Q: What does r²SCAN give for CdZn4Te4S (Imm2, #44) (remark: signs depend on the cell's orientation)?
A: The second-order nonlinear coefficient d31 is -45.4 pm/V, the second-order nonlinear coefficient d32 is 41.4 pm/V and the second-order nonlinear coefficient d33 is -0.03 pm/V.

Q: What does r²SCAN give for BeGeAsP (Cc, #9) (remark: signs depend on the cell's orientation)?
A: The second-order nonlinear coefficient d31 is -39.1 pm/V, the second-order nonlinear coefficient d32 is 39.0 pm/V, the second-order nonlinear coefficient d11 is 19.6 pm/V, the second-order nonlinear coefficient d12 is -2.56 pm/V, the second-order nonlinear coefficient d13 is 2.27 pm/V and the second-order nonlinear coefficient d33 is 0.30 pm/V.

Task: estimate the r²SCAN result for half-Heusler TbNiSb (remark: signs depend on the cell's orientation).
Answer: second-order nonlinear coefficient d14 -207 pm/V

Task: estimate the r²SCAN result for ordered W0.75Mo0.25S2 (P-6m2, #187) (remark: signs depend on the cell's orientation).
Answer: second-order nonlinear coefficient d22 5.02 pm/V

Task: estimate the r²SCAN result for ZrPtGe (F-43m, #216) (remark: signs depend on the cell's orientation).
Answer: second-order nonlinear coefficient d14 -110 pm/V

Q: What does r²SCAN give for BiAlO3 (P4mm) (remark: signs depend on the cell's orientation)?
A: The second-order nonlinear coefficient d33 is -5.43 pm/V and the second-order nonlinear coefficient d31 is -3.28 pm/V.

Task: estimate the r²SCAN result for Te2SO7 (Pmn21) (remark: signs depend on the cell's orientation).
Answer: second-order nonlinear coefficient d33 -9.06 pm/V, second-order nonlinear coefficient d32 -4.70 pm/V and second-order nonlinear coefficient d31 1.66 pm/V

Task: estimate the r²SCAN result for lutetium scandate (P6_3cm, #185) (remark: signs depend on the cell's orientation).
Answer: second-order nonlinear coefficient d33 1.10 pm/V and second-order nonlinear coefficient d31 -0.46 pm/V

Q: What does r²SCAN give for GaHfSbO6 (P4_2nm, #102) (remark: signs depend on the cell's orientation)?
A: The second-order nonlinear coefficient d33 is 0.75 pm/V and the second-order nonlinear coefficient d31 is 0.02 pm/V.

Task: estimate the r²SCAN result for alpha-bismuth triborate (C2, #5) (remark: signs depend on the cell's orientation).
Answer: second-order nonlinear coefficient d14 -2.21 pm/V, second-order nonlinear coefficient d22 -2.18 pm/V, second-order nonlinear coefficient d16 -0.66 pm/V and second-order nonlinear coefficient d23 -0.34 pm/V

Q: What does r²SCAN give for ordered Sc0.25Ga0.75N (Cm, #8) (remark: signs depend on the cell's orientation)?
A: The second-order nonlinear coefficient d31 is -8.86 pm/V, the second-order nonlinear coefficient d32 is 8.41 pm/V, the second-order nonlinear coefficient d12 is 3.95 pm/V, the second-order nonlinear coefficient d11 is -3.87 pm/V, the second-order nonlinear coefficient d33 is 2.17 pm/V and the second-order nonlinear coefficient d13 is 1.95 pm/V.

Q: What does r²SCAN give for CaLaPTe (R3m, #160) (remark: signs depend on the cell's orientation)?
A: The second-order nonlinear coefficient d33 is -23.1 pm/V, the second-order nonlinear coefficient d22 is -4.97 pm/V and the second-order nonlinear coefficient d31 is -2.06 pm/V.

Q: What does r²SCAN give for Ba2ZnHfS5 (Cmc2_1, #36) (remark: signs depend on the cell's orientation)?
A: The second-order nonlinear coefficient d31 is -3.03 pm/V, the second-order nonlinear coefficient d33 is 1.87 pm/V and the second-order nonlinear coefficient d32 is 1.30 pm/V.

Task: estimate the r²SCAN result for ordered Sr0.5Ca0.5As (P-62m, #189) (remark: signs depend on the cell's orientation).
Answer: second-order nonlinear coefficient d11 3.88 pm/V

Q: What does r²SCAN give for CaZn2Si2O7·H2O (Aea2, #41) (remark: signs depend on the cell's orientation)?
A: The second-order nonlinear coefficient d31 is 0.43 pm/V, the second-order nonlinear coefficient d32 is -0.28 pm/V and the second-order nonlinear coefficient d33 is -0.16 pm/V.

Q: What does r²SCAN give for Ag2IF·H2O (P21) (remark: signs depend on the cell's orientation)?
A: The second-order nonlinear coefficient d14 is -1.81 pm/V, the second-order nonlinear coefficient d16 is -0.94 pm/V, the second-order nonlinear coefficient d22 is -0.91 pm/V and the second-order nonlinear coefficient d23 is -0.20 pm/V.

Q: What does r²SCAN give for ordered Mg0.75Hg0.25Se (Pmn2_1, #31) (remark: signs depend on the cell's orientation)?
A: The second-order nonlinear coefficient d33 is 16.1 pm/V, the second-order nonlinear coefficient d31 is -7.98 pm/V and the second-order nonlinear coefficient d32 is -7.39 pm/V.

Q: What does r²SCAN give for SrGa4O7 (Pmn2_1, #31) (remark: signs depend on the cell's orientation)?
A: The second-order nonlinear coefficient d31 is -0.90 pm/V, the second-order nonlinear coefficient d33 is 0.30 pm/V and the second-order nonlinear coefficient d32 is 0.20 pm/V.

Q: What does r²SCAN give for Sr2SiSe4 (Ama2, #40) (remark: signs depend on the cell's orientation)?
A: The second-order nonlinear coefficient d32 is -12.6 pm/V, the second-order nonlinear coefficient d31 is 11.5 pm/V and the second-order nonlinear coefficient d33 is -4.73 pm/V.

Task: estimate the r²SCAN result for La3InO6 (Cmc2_1, #36) (remark: signs depend on the cell's orientation).
Answer: second-order nonlinear coefficient d33 -2.30 pm/V, second-order nonlinear coefficient d31 1.06 pm/V and second-order nonlinear coefficient d32 0.13 pm/V

Task: estimate the r²SCAN result for HfNiGe (F-43m) (remark: signs depend on the cell's orientation).
Answer: second-order nonlinear coefficient d14 -145 pm/V

Q: What does r²SCAN give for monoclinic gallium(III) sulfide (Cc, #9) (remark: signs depend on the cell's orientation)?
A: The second-order nonlinear coefficient d33 is 27.4 pm/V, the second-order nonlinear coefficient d11 is -18.2 pm/V, the second-order nonlinear coefficient d12 is 18.0 pm/V, the second-order nonlinear coefficient d32 is -12.4 pm/V, the second-order nonlinear coefficient d31 is -9.84 pm/V and the second-order nonlinear coefficient d13 is 1.24 pm/V.

Task: estimate the r²SCAN result for NaSm3GeS7 (P6_3, #173) (remark: signs depend on the cell's orientation).
Answer: second-order nonlinear coefficient d31 2.95 pm/V and second-order nonlinear coefficient d33 -0.06 pm/V

Task: estimate the r²SCAN result for In2AlAs3 (I-4m2) (remark: signs depend on the cell's orientation).
Answer: second-order nonlinear coefficient d31 82.8 pm/V